DFT results

zirconium dioxide, (100) thin film, about 9 Å thick | HSE03 | theoretical E_g 4.1 eV